First-principles data

DFT-r2SCAN run on TaFe (space group No. 221), spins up-up-down-down finished: net magnetization = 0.00 μ_B/atom